First-principles data

Task: estimate the DFT (LDA) result for orthorhombic ZnHg₂CdTeS₃ (Amm2) (under +2.25% shear between [010] and [001]).
Answer: energy relative to the unstrained cell 1.159 meV/atom and shear stress 0.654 GPa

Task: estimate the MACE-MPA-0 (machine-learned potential) result for Ca4Pt2FeNiN2 (I4/mmm) (+0.8% biaxial strain in the (001) plane).
Answer: energy relative to the unstrained cell 1.272 meV/atom and mean in-plane stress, positive in tension 1.434 GPa